[r²SCAN+rVV10] freestanding ZrO₂ membrane with (111) faces and 5 cation layers, derived from the polar oIII polymorph (Pca2_1), polar axis [001], H₂O-covered surfaces (1 H₂O/46 Å² each) (remark: not checked against measurements; includes the effect of the field from its faces' net charge; it may have no barrier to the lower form; only metastable): excess stress per surface in the direction of the 7.17 Å cell edge (positive values tensile) = 1.06 N/m, half the slab's total excess 2D stress perpendicular to the 7.17 Å lattice vector (tensile positive) = 1.29 N/m, excess shear stress per face along the 7.17 Å cell edge (absolute value) = 0.17 N/m